Calculated properties

Within r²SCAN with half a core hole, an O atom (neighbours Zn at 1.91 Å (which has 4 O), Zn at 1.96 Å (4 O), In at 2.09 Å (5 O)) in a-InGaZnO4 (low density, 4.75 g/cc) (quenched structure 2, no defects, broadening of 1 eV, energy axis shifted so the ZnO peak matches experiment) (remark: such values missed their lab check; a learned potential made the glass) is found to have a leading-edge position of the O K-edge XAS at σ_abs = 0.25 Mb of 531.12 eV, an O K-edge XAS intensity-weighted average energy (IWAE, 528–548 eV) of 538.59 eV and a position of the only O K-edge absorption peak of 535.3 eV.